Relaxed structures from a DFT study of Ta on Cd's site in CdTe (F-43m)

They can include metastable forms and reference structures, such as a clean host or a free molecule. Learned potentials proposed many of the starting structures, and made any amorphous part.

A periodic cell (Cd107TaTe108, charge +1, net moment 2 μB), relaxed in HSE06:
216
Lattice="0 0 19.6721 0 19.6724 0 -19.6724 0 0" pbc="T T T"
Cd -13.091 0 0
Cd -6.582 0.001 0
Ta 0.002 -0.001 0.002
Cd -9.837 3.285 0
Cd -3.295 3.295 0.039
Cd -13.121 6.552 0.001
Cd -6.552 6.552 -0.001
Cd -0.001 6.582 0
Cd -16.388 9.836 0
Cd -9.836 9.836 0.001
Cd -3.285 9.837 0
Cd -13.121 13.121 0
Cd -6.552 13.121 0.001
Cd 0 13.091 0
Cd -16.377 16.377 0.039
Cd -9.836 16.388 0
Te -18.09 1.583 1.581
Te -11.47 1.641 1.642
Te -4.931 1.637 1.637
Te -14.77 4.903 1.641
Te -8.196 4.919 1.638
Te -1.637 4.931 1.637
Te -18.031 8.202 1.641
Te -11.48 8.192 1.637
Te -4.919 8.196 1.638
Te -14.753 11.476 1.639
Te -8.192 11.48 1.637
Te -1.641 11.47 1.641
Te -18.036 14.742 1.637
Te -11.476 14.753 1.639
Te -4.903 14.77 1.641
Te -14.742 18.036 1.637
Te -8.202 18.031 1.641
Te -1.583 18.09 1.58
Cd -9.836 0 3.284
Cd -3.292 0.038 3.292
Cd -13.11 3.277 3.278
Cd -6.568 3.288 3.288
Cd -0.038 3.292 3.292
Cd -16.396 6.563 3.278
Cd -9.838 6.56 3.279
Cd -3.288 6.568 3.288
Cd -13.113 9.835 3.279
Cd -6.56 9.838 3.279
Cd 0 9.836 3.284
Cd -16.385 13.105 3.288
Cd -9.835 13.113 3.279
Cd -3.277 13.11 3.278
Cd -19.635 16.381 3.292
Cd -13.105 16.385 3.288
Cd -6.563 16.396 3.278
Cd -16.381 19.636 3.292
Te -14.77 1.639 4.903
Te -8.196 1.638 4.92
Te -1.637 1.637 4.931
Te -18.033 4.902 4.902
Te -11.477 4.916 4.917
Te -4.919 4.919 4.919
Te -14.756 8.195 4.917
Te -8.197 8.197 4.918
Te -1.638 8.196 4.92
Te -18.034 11.476 4.92
Te -11.475 11.475 4.918
Te -4.916 11.478 4.916
Te -14.753 14.753 4.919
Te -8.195 14.756 4.916
Te -1.639 14.77 4.902
Te -18.035 18.036 4.931
Te -11.476 18.034 4.92
Te -4.902 18.033 4.902
Cd -13.121 0.001 6.551
Cd -6.551 -0.001 6.551
Cd 0 0 6.581
Cd -16.395 3.278 6.562
Cd -9.838 3.279 6.56
Cd -3.288 3.288 6.567
Cd -13.115 6.558 6.558
Cd -6.561 6.561 6.561
Cd 0.001 6.551 6.551
Cd -16.394 9.835 6.56
Cd -9.836 9.836 6.559
Cd -3.279 9.838 6.56
Cd -13.112 13.112 6.561
Cd -6.558 13.115 6.558
Cd 0 13.122 6.551
Cd -16.385 16.385 6.567
Cd -9.835 16.394 6.56
Cd -3.277 16.395 6.562
Te -18.031 1.641 8.202
Te -11.48 1.636 8.193
Te -4.919 1.638 8.196
Te -14.756 4.916 8.195
Te -8.197 4.917 8.197
Te -1.638 4.919 8.196
Te -18.036 8.192 8.193
Te -11.476 8.196 8.196
Te -4.917 8.197 8.197
Te -14.755 11.475 8.197
Te -8.196 11.476 8.196
Te -1.636 11.48 8.193
Te -18.034 14.753 8.196
Te -11.475 14.755 8.197
Te -4.916 14.756 8.195
Te -14.753 18.034 8.196
Te -8.192 18.036 8.193
Te -1.641 18.031 8.202
Cd -16.389 0 9.836
Cd -9.836 0 9.836
Cd -3.284 0 9.836
Cd -13.113 3.279 9.835
Cd -6.56 3.279 9.837
Cd 0 3.284 9.836
Cd -16.394 6.56 9.835
Cd -9.836 6.559 9.836
Cd -3.279 6.56 9.837
Cd -13.114 9.836 9.836
Cd -6.559 9.837 9.836
Cd 0 9.837 9.836
Cd -16.394 13.113 9.837
Cd -9.836 13.114 9.836
Cd -3.279 13.113 9.835
Cd -13.113 16.394 9.837
Cd -6.56 16.394 9.835
Cd 0 16.389 9.836
Te -14.753 1.638 11.477
Te -8.192 1.636 11.48
Te -1.642 1.641 11.471
Te -18.034 4.919 11.477
Te -11.475 4.917 11.475
Te -4.916 4.916 11.477
Te -14.755 8.197 11.475
Te -8.196 8.196 11.476
Te -1.636 8.192 11.48
Te -18.036 11.48 11.48
Te -11.476 11.476 11.476
Te -4.917 11.475 11.475
Te -14.756 14.756 11.478
Te -8.197 14.755 11.475
Te -1.638 14.753 11.477
Te -18.031 18.031 11.471
Te -11.48 18.036 11.48
Te -4.919 18.034 11.477
Cd -13.121 -0.001 13.121
Cd -6.551 0.001 13.121
Cd 0 0 13.091
Cd -16.385 3.288 13.105
Cd -9.835 3.279 13.112
Cd -3.278 3.278 13.11
Cd -13.112 6.561 13.111
Cd -6.558 6.558 13.114
Cd -0.001 6.552 13.121
Cd -16.393 9.838 13.112
Cd -9.836 9.837 13.113
Cd -3.279 9.835 13.112
Cd -13.115 13.115 13.114
Cd -6.561 13.112 13.111
Cd 0.001 13.122 13.121
Cd -16.395 16.395 13.11
Cd -9.838 16.393 13.112
Cd -3.288 16.385 13.105
Te -18.036 1.637 14.742
Te -1.637 18.036 14.742
Te -11.476 1.638 14.753
Te -4.902 1.639 14.771
Te -14.753 4.919 14.754
Te -8.195 4.916 14.756
Te -1.64 4.902 14.77
Te -18.034 8.196 14.753
Te -11.475 8.197 14.755
Te -4.916 8.195 14.756
Te -14.756 11.477 14.756
Te -8.197 11.475 14.755
Te -1.638 11.476 14.753
Te -18.033 14.77 14.771
Te -11.477 14.756 14.756
Te -4.919 14.753 14.754
Te -14.77 18.033 14.771
Te -8.196 18.034 14.753
Cd -16.381 0.038 16.38
Cd -9.837 0 16.388
Cd -19.635 3.292 16.38
Cd -13.105 3.288 16.384
Cd -6.563 3.278 16.394
Cd -16.385 6.568 16.384
Cd -9.835 6.56 16.393
Cd -3.278 6.563 16.394
Cd -13.113 9.838 16.393
Cd -6.56 9.835 16.393
Cd 0 9.837 16.388
Cd -16.396 13.11 16.395
Cd -9.838 13.113 16.393
Cd -3.288 13.105 16.384
Cd -13.11 16.396 16.394
Cd -6.568 16.385 16.384
Cd -0.038 16.382 16.38
Cd -3.291 19.636 16.38
Te -14.741 1.636 18.035
Te -8.202 1.642 18.031
Te -18.036 4.931 18.035
Te -11.476 4.919 18.034
Te -4.903 4.903 18.032
Te -14.753 8.196 18.034
Te -8.193 8.193 18.036
Te -1.642 8.202 18.031
Te -18.031 11.47 18.031
Te -11.479 11.479 18.036
Te -4.919 11.477 18.034
Te -1.636 14.741 18.035
Te -14.769 14.769 18.032
Te -8.196 14.753 18.034
Te -11.47 18.031 18.031
Te -4.931 18.037 18.035
Te -1.58 1.581 18.093
Te -18.09 18.09 18.092
Cd -16.378 3.295 19.632
Cd -3.296 16.377 19.631
